{"compound": "SiO2(101) (α-cristobalite, 4.9 single silanols/nm²)", "system": "gain peak (mostly the umbrella of CH3 bonded to Al) in the infrared difference spectrum (after less before, reacting groups only, field normal to the surface, 20 cm-1 line width) of the step O-SiMe3* + AlMe3 → O-AlMe2* + SiMe4 (earlier: SiMe3(NMe2) binds at O-H and loses NMe2 as HNMe2), 1.6 nm² surface cell", "method": "r2SCAN+rVV10", "remark": "not checked against measurements; the product may have lower forms", "infrared intensity gained (per cell, as that of one line of the same height) [km/mol]": 13}